Calculated properties

Task: estimate the r²SCAN result for GaMn5Se8 in F-43m (at a temperature of 300 K) (remark: metallic, and in good metals electrons carry most of the heat; the lattice part leaves out scattering by electrons, so may be too high).
Answer: lattice thermal conductivity 3.6 W/(m K), isotopically pure lattice thermal conductivity 3.6 W/(m K), lattice thermal conductivity in 100 nm grains 2.2 W/(m K), lattice thermal diffusivity 2.0 mm²/s, isochoric heat capacity 1.78 MJ/(m³ K) and heat capacity weighted anharmonic linewidth percent of frequency 2.1